- the reaction NH2* + O* → NH* + OH* on Ru(10-11): optB88-vdW//rev-vdW-DF2 (remark: not checked against measurements) ΔE_rxn (species adsorbed separately) 0.02 eV
- clean molybdenum (110) surface, reaction C4H10N* → C4H8 + NH2* at a full inhibitor layer of butylamine (bound by BuNH2 → C4H10N* + ½ H2; 5.9 per nm²), 1.54 nm² cell: RPBE//r2SCAN+rVV10 (remark: r2SCAN+rVV10 missed its lab check on layers' densities and losses) reaction energy ΔE, products in the adsorbed state 1.46 eV, energy of reaction to the separated products 0.15 eV, energy of desorption of the volatile product -1.31 eV
- amorphous SiO2 surface with an OH density of 4.1 nm⁻², reaction O-H* + (O)2SiH(NMe2)* → (O)3SiH* + HNMe2 (later ligand exchange; following O-H* + SiH(NMe2)3 → O-SiH(NMe2)2* + HNMe2 and then O-H* + O-SiH(NMe2)2* → (O)2SiH(NMe2)* + HNMe2; the grafted Si is bonded to two O of the surface), 1.45 nm² cell: ωB97M-V//r2SCAN+rVV10 (remark: not checked against measurements; one patch of a glass that a learned potential made) energy of reaction to the separated products, best of the sites examined 1.04 eV